DFT results

- KYSiS4 (P2_1): G0W0@r2SCAN (with r2SCAN's spin-orbit coupling added) calculated smallest direct gap from G0W0 with spin-orbit coupling 4.76 eV, calculated difference between the direct and fundamental band gaps (G0W0+SOC) 0.04 eV
- Li12MgFe3(HPO4)4(PO4)4 (P-1): r2SCAN+U shear modulus G 46 GPa, Young modulus 116 GPa
- ordered Ba0.2Sr0.8O (R-3m): r²SCAN calculated density 5.25 g/cm^3, signed distance to the hull of all other phases (positive above) 15 meV atom⁻¹, cohesive energy per atom 5.25 eV/atom
- Ti3GeC2(10-10) surface (P6_3/mmc): the study of adsorption in HSE06 (starting from r2SCAN's structures) DFT-HSE06 adsorption energy of atomic oxygen -0.738 eV
- Al2SiTe (I-42d), interstitial I: the study of a defect (r2SCAN, against HSE06's band edges) defect formation energy at mid-gap under the most favorable growth conditions 3.82 eV, midgap interstitial formation energy E_form relative to the elemental phase 2.61 eV
- RbCuO (I4/mmm): HSE06 calculated direct band gap 2.75 eV, calculated band gap with SOC 2.73 eV
- Zn4Ta2O9 (P-3c1): r²SCAN shear modulus G 57 GPa, Young modulus 155 GPa
- Mn2Ge (P63/mmc): r²SCAN largest local moment 3.84 μ_B, saturation magnetisation μ_0M_s 0.00 T, magnitude of the spin polarization at the Fermi level 0.00 %, energy gain of the FM state over the most stable alternative spin configuration -43 meV per magnetic atom
- Dy4Pd3AgBi4 (P-43m): r²SCAN (remark: 4f moments left out) net spin moment 0.00 μB per atom
- Zr5AlSb3 (P6_3/mcm): r²SCAN shear modulus G 71 GPa, Young modulus 178 GPa
- Sr3Pd2Cu(101) surface (Pnma): r²SCAN surface energy 0.49 J/m²
- Cu3SnS4 (I-42m): HSE06+D3 net spin moment 0.00 μB per atom
- MnGa3(NO2)4(NO3)16 (P1), (001) surface: r2SCAN+rVV10 (remark: perhaps lowered by a distortion) surface energy 0.24 J/m²
- Na2AuAs (Cmcm): r2SCAN+rVV10 calculated Eg 0.44 eV
- NaGaGeS4(100) surface (P2_1/c): HSE06, as a correction to r2SCAN+rVV10 HSE06 E_vac − E_VBM at the most stable surface 7.33 eV, EA (HSE06) 3.52 eV
- SrTi2O5 (Pnma): HSE06 with spin-orbit coupling where it matters, over all directions electron effective mass 2.00 m0
- FeNbTe2 (P21/c): r2SCAN+rVV10 (remark: the magnetic order is undecided) net spin moment 0.50 μB per atom
- Y3GeN2 (P63/mmc): r²SCAN shear modulus G 82 GPa, Young modulus 202 GPa
- Sc3Mg3Pt2 (P4/mmm): r²SCAN calculated Eg 0.00 eV
- YOs2SiC (Cmcm), (112) surface: r2SCAN+rVV10 surface energy 2.12 J/m²
- Zr3Ge(101) surface (P4_2/n): r²SCAN E_vac − EF 3.52 eV
- ordered FeGa0.2Al0.8(001) surface (P4/mmm): RPBE RPBE-calculated hydrogen adsorption energy ΔE_H* -0.13 eV, ΔE_OH* (RPBE) -0.24 eV, energy of adsorption of H minus that of OH using the Hammer–Hansen–Nørskov revised PBE (RPBE) functional 0.11 eV
- La3Pt2Cu (Pnma): r2SCAN+rVV10 formation energy -0.85 eV/atom
- ordered Mg0.25Hg0.75S (P-43m): r2SCAN+rVV10 (remark: no self-trapped carrier was found) self-trapping energy of the hole polaron 0.00 eV